First-principles data

Within PBEsol ΔSCF on r2SCAN+rVV10 geometries, a surface Ti atom (bonded to 5 N, and to N of the adsorbate; 0.1 Å below the adsorbate-free surface's top heavy atom; one of 2 alike) beside the adsorbed product of the step Hf(NMe2)4 → Hf(NMe2)3* + NMe2* on bare TiN(100) surface (0.86 nm⁻² coverage) (remark: its lab check passed, but had no case like this; the program warned about the relaxation's electronic state; the product may have lower forms) is found to have a XPS chemical shift of Ti 2p3/2 from the substrate component of -0.07 eV. A surface Ti atom (bonded to 7 Si, and to N of the adsorbate; level with the adsorbate-free surface's top heavy atom) beside intact adsorbed N2O on pristine C54 TiSi2(001) (0.64 nm⁻² coverage) was studied in r2SCAN ΔSCF on r2SCAN+rVV10 geometries (remark: its lab check passed, but had no case like this; the thin slab distorts; the surface is metastable, as it has a lower form; at best metastable, as a reacted form is lower), where its XPS chemical shift of Ti 2p3/2 from the substrate component equals 0.54 eV, its Ti 2p3/2 CLS in the initial-state approximation, relative to the substrate peak equals 0.79 eV and its final-state contribution to the Ti 2p3/2 core-level shift relative to the substrate peak equals -0.25 eV.